Simulation summary

MACE-MPA-0 (machine-learned potential) predicts that Al2InGaTe2Se2 (C2) (remark: doubtful: the cell and its end members may not have kept one structure) has an energy of mixing from In3GaTe2Se2 and Al3GaTe2Se2 in the C2 structure of -61.09 meV/atom.